Simulation summary

crystal  symmetry  system  theory  average outward relaxation of the first-neighbor shell around the defect [Å]  largest displacement of a host atom [Å]
Ga4TeSe2S  P3m1  neutral Ga-on-Te antisite, 32-atom cell  PBE+D3(BJ)  -0.206  0.272